DFT results

Compound	Symmetry	Method	Remark	Result
Cs₂As₂TeSSe₄	P1, No. 1	DFT-PBEsol	-	density 4.380 g/cm³; mean distance to the nearest neighbour 2.627 Å; lattice constant a 6.723 Å; lattice constant b 7.593 Å; lattice constant c 7.863 Å; mean distance from the As site to its 5 nearest neighbours 2.584 Å
Co₆GaTi₂Sc₃	Immm, No. 71	DFT-r2SCAN	doubtful	density 6.487 g/cm³; mean distance to the nearest neighbour 2.594 Å; lattice constant a 4.293 Å; lattice constant b 6.062 Å; lattice constant c 12.87 Å; mean distance from Ti to its 8 nearest neighbours 2.602 Å